Computed values

formula  case  functional  remark  relative energy (wurtzite phase = 0) [meV per formula unit]
zinc blende ZnO with Se on 4.17% of the anion sites  stress-free, Zn48O46Se2 cell  HSE06 on r²SCAN+rVV10 geometries  not checked against measurements  23.4
layered hexagonal (held flat) Al0.67Sc0.33N with Ca on 8.33% of the cation sites and Ti on 8.33% of the cation sites  stress-free, one quasi-random Al24Sc16Ti4Ca4N48 cell  LDA  not checked against measurements  14.0
Nd-doped layered hexagonal GaN (25% of cation sites, layers held flat)  stress-free, one quasi-random Ga36Nd12N48 cell  r²SCAN+rVV10  not checked against measurements  367.3
rock salt Al0.67Sc0.33N with Si on 2.08% of the cation sites and C on 2.08% of the anion sites  stress-free, one quasi-random Al31Sc16SiCN47 cell  PBEsol  the same calculation in r2SCAN+rVV10 missed its lab check  49.3
(Ca, Si)-codoped Al0.67Sc0.33N in the rocksalt structure (8.33% and 8.33% of cation sites, respectively)  stress-free, one quasi-random Al24Sc16Si4Ca4N48 cell  HSE06 on r²SCAN+rVV10 geometries  the same calculation in r2SCAN+rVV10 missed its lab check  190.5
Al0.75Sc0.25N in the sodium chloride structure with Be occupying 8.33% of the cation positions and O occupying 8.33% of the anion positions  stress-free, one quasi-random Al32Sc12Be4N44O4 cell  r²SCAN+rVV10  this method missed its lab check  162.1
Se-doped layered hexagonal Zn0.67Mg0.33O, held flat, with Se on 8.33% of anion sites  stress-free, one quasi-random Zn32Mg16O44Se4 cell  LDA  not checked against measurements  111.0
zinc blende Al0.67Sc0.33N with Si on 4.17% of the cation sites and C on 4.17% of the anion sites  stress-free, one quasi-random Al30Sc16Si2C2N46 cell  HSE06 on r²SCAN+rVV10 geometries  not checked against measurements  106.4
layered hexagonal (held flat) ZnO with Na on 16.7% of the cation sites and Y on 16.7% of the cation sites  stress-free, one quasi-random Zn32Na8Y8O48 cell  LDA  not checked against measurements  39.4
vacancy-compensated layered hexagonal Zn0.67Mg0.33O (buckling fixed at zero, 8.33 cation% Na, 4.17% of O sites vacant)  stress-free, one quasi-random Zn28Mg16Na4O46 cell  r²SCAN+rVV10  not checked against measurements  34.0
Hf-doped rocksalt ZnO with Hf on 4.17% of cation sites and charge-compensating cation vacancies on 4.17%  stress-free, one quasi-random Zn44Hf2O48 cell  r2SCAN  the same calculation in r2SCAN+rVV10 missed its lab check  121.6
zinc-blende-type GaN alloyed with Zn and Ge at cation fractions of 8.33% and 8.33%, respectively  stress-free, one quasi-random Ga40Zn4Ge4N48 cell  PBEsol  not checked against measurements  -8.5
(Ca, Hf)-codoped Al0.75Sc0.25N in the rocksalt structure (4.17% and 4.17% of cation sites, respectively)  stress-free, one quasi-random Al32Sc12Hf2Ca2N48 cell  LDA  the same calculation in r2SCAN+rVV10 missed its lab check  43.7
zinc-blende-type ZnO alloyed with Na and In at cation fractions of 8.33% and 8.33%, respectively  stress-free, one quasi-random Zn40Na4In4O48 cell  r²SCAN+rVV10  not checked against measurements  15.3
zinc-blende-type GaN alloyed with Mg and W at cation fractions of 25% and 8.33%, respectively  stress-free, one quasi-random Ga32Mg12W4N48 cell  HSE06 on r²SCAN+rVV10 geometries  not checked against measurements  -18.4
(Ca, Sn)-codoped AlN in the rocksalt structure (4.17% and 4.17% of cation sites, respectively)  stress-free, one quasi-random Al44Ca2Sn2N48 cell  LDA  the same calculation in r2SCAN+rVV10 missed its lab check  237.4
zinc-blende-type AlN alloyed with Li and Hf at cation fractions of 8.33% and 16.7%, respectively  stress-free, one quasi-random Al36Hf8Li4N48 cell  r2SCAN  not checked against measurements  125.3
Zr-doped rocksalt ZnO with Zr on 2.08% of cation sites and charge-compensating cation vacancies on 2.08%  stress-free, one quasi-random Zn46ZrO48 cell  PBEsol  the same calculation in r2SCAN+rVV10 missed its lab check  181.6
Ga-doped rocksalt Zn0.67Mg0.33O with Ga on 8.33% of cation sites and charge-compensating cation vacancies on 4.17%  stress-free, one quasi-random Zn26Mg16Ga4O48 cell  r²SCAN+rVV10  this method missed its lab check  -33.0
layered hexagonal (held flat) AlN with Sb on 4.17% of the cation sites  stress-free, one quasi-random Al46Sb2N48 cell  r²SCAN+rVV10  not checked against measurements  274.1
zinc-blende-type AlN alloyed with Li and P at cation fractions of 12.5% and 12.5%, respectively  stress-free, one quasi-random Al36Li6P6N48 cell  r²SCAN+rVV10  not checked against measurements  -92.2
layered hexagonal (held flat) Al0.67Sc0.33N with Ti on 8.33% of the cation sites and C on 8.33% of the anion sites  stress-free, one quasi-random Al28Sc16Ti4C4N44 cell  HSE06 on r²SCAN+rVV10 geometries  not checked against measurements  59.7
zinc blende AlN with Mg on 25% of the cation sites and V on 12.5% of the cation sites  stress-free, one quasi-random Al30Mg12V6N48 cell  r2SCAN  not checked against measurements  62.8
zinc-blende-type AlN alloyed with Sr and Sn at cation fractions of 8.33% and 8.33%, respectively  stress-free, one quasi-random Al40Sr4Sn4N48 cell  PBEsol  not checked against measurements  28.8